Calculated properties

We ran HISS on F_i in a-In-Ga-Zn-O (In:Ga:Zn = 1:3:2) (remark: a learned potential made the glass; not checked against measurements; a lower hop is often missed; one hop doesn't show how mobile it is) and found that its standard deviation over sites of the lowest single-hop barrier (charge -1, F moves to another place) is 0.39 eV.

When V_O in amorphous In-W-Zn-O (In:W:Zn = 3:1:2 at. ratio) is calculated with HISS (remark: a learned potential made the glass; not checked against measurements), the standard deviation over sites of the lowest single-hop barrier (charge +2, the vacancy moves) is 0.33 eV.

We ran HSE06 on V_O in amorphous In-Ga-Zn-O (In:Ga:Zn = 4:2:3 at. ratio) (remark: a learned potential made the glass; not checked against measurements) and found that its standard deviation over sites of the lowest single-hop barrier (charge +2, the vacancy moves) is 0.28 eV.

When F_i in a-In-Ga-Zn-O (In:Ga:Zn = 5:1:3) is calculated with HSE06 (relaxed in HSE06) (remark: a learned potential made the glass; not checked against measurements; a lower hop is often missed; one hop doesn't show how mobile it is), the standard deviation over sites of the lowest single-hop barrier (charge -1, F moves to another place) is 0.36 eV.

We ran HSE06 (relaxed in HSE06) on the fluorine-on-oxygen substitutional defect in InGaZnO4 (amorphous, 3 K/ps cooling) (remark: a learned potential made the glass; not checked against measurements; a lower hop is often missed; one hop doesn't show how mobile it is) and found that its standard deviation over sites of the lowest single-hop barrier (charge +1, F moves to another place) is 0.70 eV.